1. ordered Cs<sub>0.5</sub>K<sub>0.5</sub>InI<sub>2</sub> [#10], neutral Cs vacancy (V<sub>Cs</sub>), 32-atom cell, from the pure elements: r²SCAN ΔE<sub>f</sub> 3.24 eV
2. RuSn [#221], neutral Ru vacancy (V<sub>Ru</sub>), 32-atom cell, Sn-rich: rVV10 (remark: doubtful: it includes the strain energy of another functional's geometry) ΔE<sub>f</sub> 0.08 eV
3. MnRhAs [#186], neutral Mn-on-Rh antisite defect (Mn<sub>Rh</sub>), 36-atom cell, from the pure elements: r²SCAN ΔE<sub>f</sub> 1.18 eV
4. PtS<sub>2</sub>, neutral Pt-on-S antisite defect (Pt<sub>S</sub>) in a sheet, 36-atom cell, S-rich: mBEEF (remark: doubtful: it includes the strain energy of another functional's geometry) ΔE<sub>f</sub> 3.20 eV
5. In<sub>12</sub>GaSn<sub>3</sub> [#123], neutral In vacancy (V<sub>In</sub>) (site 1 of 5), 32-atom cell, from the pure elements: LDA (remark: doubtful: it includes the strain energy of another functional's geometry) ΔE<sub>f</sub> 0.48 eV
6. SrCu<sub>3</sub>O<sub>4</sub> [#123], neutral O vacancy (V<sub>O</sub>), 32-atom cell, from the pure elements: r²SCAN (remark: doubtful) ΔE<sub>f</sub> 2.43 eV
7. MgSn<sub>3</sub>Zn<sub>2</sub>O<sub>6</sub> [#8], neutral Zn vacancy (V<sub>Zn</sub>) (site 2 of 2), 24-atom cell, from the pure elements: r2SCAN+D3(BJ)-ATM ΔE<sub>f</sub> 4.50 eV
8. Sc<sub>2</sub>Te<sub>3</sub> [#71], neutral Sc vacancy (V<sub>Sc</sub>), 45-atom cell, Te-rich: HSE06 (remark: doubtful: it includes the strain energy of another functional's geometry) ΔE<sub>f</sub> 1.94 eV